Calculated properties

1. Ba2O6TiZr [Fm-3m], Va_Ti defect, growth conditions giving the lowest defect formation energy: r²SCAN with HSE06 band edges (remark: further charges may be stable) formation energy with Fermi level in mid gap 3.85 eV
2. tetrabasic lead sulfate (O8Pb5S), Pb_i defect: r²SCAN with HSE06 band edges (remark: further charges may be stable) zero phonon line (hole capture at charge 0) 2.28 eV, relaxation energy (hole capture at charge 0) 0.75 eV, mean phonon energy (hole capture at charge 0) 29 meV, classical barrier to nonradiative capture (hole capture at charge 0) 0.77 eV, emission peak if radiative (hole capture at charge 0) 1.52 eV, emission width at 300 K (hole capture at charge 0) 0.49 eV
3. In2O4Sr [Pnma], Va_In defect, multiplicity 4, Wyckoff letter c, fractional position 0.07, 0.25, 0.39: r²SCAN with HSE06 band edges (remark: further charges may be stable) zero phonon line (electron capture at charge +1) 2.05 eV, relaxation energy (electron capture at charge +1) 2.45 eV
4. C2SiTi3 [P63/mmc], dilute O_C defect: DFT (r2SCAN) heat of solution at saturation 0.61 eV, change of volume -3.1 Å³ per solute atom
5. α-quartz O2Si, Al_Si-Mg_Si complex: hybrid DFT (HSE06) (remark: the host may rearrange around Al_Si–Mg_Si(0)) net spin moment (charge 0) 1 μB
6. Al2O3 [C2/m], Be_i migration, θ-phase, charge state +2: DFT (r2SCAN) migration barrier (along [0 1 0]) 0.85 eV, upper bound on the migration barrier (within the (2 0 -1) plane) 1.40 eV, upper bound on the migration barrier (in all three dimensions) 1.54 eV
7. Ca3InP3 [Pnma], In_i defect: hybrid DFT (HSE06) transition level above valence band (+3/+2) 1.08 eV, transition level below conduction band (+3/+2) 0.60 eV, transition level above valence band (+2/+1) 1.09 eV, transition level below conduction band (+2/+1) 0.59 eV, transition level above valence band (-2/-3) 1.54 eV, transition level below conduction band (-2/-3) 0.14 eV
8. GdPtSb (111) surface [F-43m], top layer Gd, then Pt, from the bulk band edges: DFT (r2SCAN) ionization energy 2.69 eV
9. cubic Mg2Sn, Li_Mg defect: r²SCAN with HSE06 band edges transition level above valence band (0/-1) 0.01 eV, transition level below conduction band (0/-1) 0.18 eV
10. Fe2Te [P-3m1]: r²SCAN+rVV10 magnetisation 1.18 T, spin polarisation at Fermi level -21 %
11. beta-Ga2O3, Fe_Ga-Zn_Ga complex: hybrid DFT (HSE06) binding energy (positive if they attract) (Fermi level at the host's own trapped hole's level) 0.01 eV, binding energy (positive if they attract) (Fermi level at mid-gap) 0.03 eV, binding energy (positive if they attract) (Fermi level at the conduction band's bottom) -0.36 eV, binding energy (positive if they attract) (between neutral defects) 0.35 eV
12. Cu4InSc (100) surface [F-43m], top layer 2 Cu, then In: DFT (r2SCAN) work function 4.19 eV
13. NiSi64 (111) surface [P-43m], top layer 16 Si, then 16 Si, 16 Si, 16 Si and Ni, from the bulk band edges: hybrid DFT (HSE06) ionization energy 5.46 eV
14. zinc-blende AsGa [F-43m], Cu_Ga-Li_i complex: hybrid DFT (HSE06) net spin moment (charge 0) 1 μB, net spin moment (charge -1) 0 μB
15. P2S6Zn2 [C2/m]: hybrid DFT (HSE06) calculated layer band gap 3.39 eV
16. monoclinic HfO2 [P21/c], C on O's site next to Ca on Hf's site: hybrid DFT (HSE06) (remark: the host may rearrange around C_O–Ca_Hf(+4); shallow levels aren't counted) highest stable charge 4 e